Computed values

| formula | symmetry | system | theory | CBM depth below vacuum [eV] |
|---|---|---|---|---|
| rhombohedral thorium(IV) nitride (01-15) | #166 | outermost layer N, subsurface ThN, from the bulk band edges | r2SCAN meta-GGA | 1.64 |